compound	symmetry	case	theory	remark	energy of formation [eV]
Ge1 O6 Pd2	-	neutral oxygen monovacancy (next to 3 Pd) in a sheet, 27-site supercell, all Δμ = 0 relative to the elemental phases	LAK	doubtful: it includes the strain energy of another functional's geometry	1.6
SrPd2S4	P21/m	neutral S-on-Pd antisite (site 1 of 2), 28-atom cell, from the pure elements	DFT-PBEsol	-	1.8
ScAgSn2Se4	P2/m	neutral Sc-on-Sn antisite (site 2 of 2), 32-atom cell, from the pure elements	r2SCAN+SOC	doubtful: it includes the strain energy of another functional's geometry	-3.0
Cd5 Se6 Zn1	P3m1, no. 156	neutral zinc-on-selenium antisite (site 5 of 6), 36-site supercell, all Δμ = 0 relative to the elemental phases	DFT-r2SCAN	-	4.3